Computed values

[r2SCAN+rVV10] Y_1 on monolayer WSe₂: distance to the nearest Se atom (at the easiest hop's saddle) = 2.89 Å, height above the clean surface's outermost atom (at the easiest hop's saddle) = 2.25 Å, Bader charge (at the easiest hop's saddle) = 0.84 e, magnitude of its Hirshfeld spin moment (at the easiest hop's saddle) = 1.76 μB
[r2SCAN+rVV10] lone W adatom on an octahedrally coordinated (1T) HfSe₂ monolayer: distance to the nearest Se atom (at the easiest hop's saddle) = 2.41 Å, height above the clean surface's outermost atom (at the easiest hop's saddle) = 0.58 Å, Bader charge (at the easiest hop's saddle) = 0.60 e, magnitude of its Hirshfeld spin moment (at the easiest hop's saddle) = 0.00 μB